DFT results

a-In-Zn-O (In:Zn = 5:1) containing an O_i defect, charge 0, as a peroxide ion, with O bonded to In at 2.12 Å, In at 2.19 Å, and O bonded to In at 2.18 Å, In at 2.42 Å by r²SCAN (remark: a learned potential made the glass) -> interatomic distance in the O–O bond 1.481 Å, highest harmonic LVM wavenumber of the defect in a rigid host 886 cm⁻¹, mean Bader atomic charge Q$_{B}$ of the specified O atoms -0.72 e
O at an interstitial site in low-density amorphous InGaZnO$_{4}$, ρ = 4.75 g cm⁻³, charge 0, as a peroxide ion, with O bonded to Zn at 2.01 Å, In at 2.25 Å, and O bonded to Ga at 1.90 Å, In at 2.27 Å by r²SCAN (remark: a learned potential made the glass) -> interatomic distance in the O–O bond 1.482 Å, highest harmonic LVM wavenumber of the defect in a rigid host 878 cm⁻¹, mean Bader atomic charge Q$_{B}$ of the specified O atoms -0.71 e
oxygen interstitial (O_i) in a-In-Ga-Zn-O with In:Ga:Zn = 2:3:1, charge 0, as a peroxide ion, with O bonded to Ga at 1.93 Å, Ga at 1.96 Å, and O bonded to Ga at 2.00 Å, Ga at 2.07 Å by r²SCAN (remark: a learned potential made the glass) -> interatomic distance in the O–O bond 1.474 Å, highest harmonic LVM wavenumber of the defect in a rigid host 864 cm⁻¹, mean Bader atomic charge Q$_{B}$ of the specified O atoms -0.72 e
peroxide O-O dimer (self-trapped holes, defect charge +2) in amorphous Ga-Zn-O (5:1 Ga:Zn), charge +2, as a peroxide ion, with O bonded to Ga at 1.92 Å, Ga at 2.28 Å, and O bonded to Ga at 1.85 Å, Ga at 2.02 Å by r²SCAN (remark: a learned potential made the glass; the holes would rather be in the valence band) -> interatomic distance in the O–O bond 1.497 Å, highest harmonic LVM wavenumber of the defect in a rigid host 868 cm⁻¹, mean Bader atomic charge Q$_{B}$ of the specified O atoms -0.71 e
interstitial O$_{2}$ molecule in a-GaZnO with Ga:Zn = 2:1, charge -2, as a peroxide ion, with O bonded to Ga at 1.99 Å, Ga at 2.14 Å, Zn at 2.17 Å, and O bonded to Ga at 2.07 Å, Zn at 2.19 Å by r²SCAN (remark: a learned potential made the glass) -> interatomic distance in the O–O bond 1.495 Å, highest harmonic LVM wavenumber of the defect in a rigid host 849 cm⁻¹, mean Bader atomic charge Q$_{B}$ of the specified O atoms -0.73 e
interstitial O$_{2}$ in amorphous InGaZnO_x (In:Ga:Zn = 4:1:1), charge 0, as a triplet O2 molecule, with O bonded to In at 2.49 Å, and O bonded to no metal by r²SCAN (remark: a learned potential made the glass) -> interatomic distance in the O–O bond 1.222 Å, highest harmonic LVM wavenumber of the defect in a rigid host 1443 cm⁻¹, mean Bader atomic charge Q$_{B}$ of the specified O atoms -0.12 e
peroxo species hosting self-trapped holes (charge state +2) in amorphous In-Ga-Zn-O (cation composition 5:1:3), charge +2, as a peroxide ion, with O bonded to Zn at 2.11 Å, In at 2.29 Å, In at 2.40 Å, and O bonded to Zn at 1.92 Å, Zn at 1.99 Å by r²SCAN (remark: a learned potential made the glass; the holes would rather be in the valence band) -> interatomic distance in the O–O bond 1.503 Å, highest harmonic LVM wavenumber of the defect in a rigid host 821 cm⁻¹, mean Bader atomic charge Q$_{B}$ of the specified O atoms -0.71 e
an interstitial O2 molecule in amorphous In-Zn oxide (In:Zn = 1:3), charge -2, as a peroxide ion, with O bonded to Zn at 1.98 Å, Zn at 2.09 Å, Zn at 2.15 Å, and O bonded to Zn at 1.91 Å, Zn at 2.08 Å by r²SCAN (remark: a learned potential made the glass) -> interatomic distance in the O–O bond 1.492 Å, highest harmonic LVM wavenumber of the defect in a rigid host 847 cm⁻¹, mean Bader atomic charge Q$_{B}$ of the specified O atoms -0.71 e
interstitial O in amorphous Ga-Zn oxide (Ga:Zn = 1:5), charge 0, as a peroxide ion, with O bonded to Zn at 1.99 Å, Zn at 2.02 Å, and O bonded to Zn at 2.05 Å, Zn at 2.12 Å by r²SCAN (remark: a learned potential made the glass) -> interatomic distance in the O–O bond 1.505 Å, highest harmonic LVM wavenumber of the defect in a rigid host 811 cm⁻¹, mean Bader atomic charge Q$_{B}$ of the specified O atoms -0.70 e
self-trapped holes (a peroxide at charge +2) in amorphous In-Ga-Zn oxide (In:Ga:Zn = 3:2:1), charge +2, as a peroxide ion, with O bonded to Zn at 2.04 Å, In at 2.31 Å, In at 2.41 Å, and O bonded to Ga at 2.13 Å, In at 2.24 Å by r²SCAN (remark: a learned potential made the glass; the holes would rather be in the valence band) -> interatomic distance in the O–O bond 1.497 Å, highest harmonic LVM wavenumber of the defect in a rigid host 839 cm⁻¹, mean Bader atomic charge Q$_{B}$ of the specified O atoms -0.72 e
a-In-Zn-O (In:Zn = 2:1) containing an O_i defect, charge 0, as a peroxide ion, with O bonded to Zn at 2.03 Å, In at 2.18 Å, Zn at 2.44 Å, and O bonded to Zn at 2.09 Å, In at 2.28 Å, In at 2.56 Å by r²SCAN (remark: a learned potential made the glass) -> interatomic distance in the O–O bond 1.504 Å, highest harmonic LVM wavenumber of the defect in a rigid host 828 cm⁻¹, mean Bader atomic charge Q$_{B}$ of the specified O atoms -0.71 e
interstitial O$_{2}$ in amorphous InGaZnO_x (In:Ga:Zn = 3:1:1), charge -1, as a superoxide ion, with O bonded to In at 2.31 Å, In at 2.53 Å, and O bonded to no metal by r²SCAN (remark: a learned potential made the glass; in a larger cell the conduction band may take its electrons) -> interatomic distance in the O–O bond 1.317 Å, highest harmonic LVM wavenumber of the defect in a rigid host 1190 cm⁻¹, mean Bader atomic charge Q$_{B}$ of the specified O atoms -0.40 e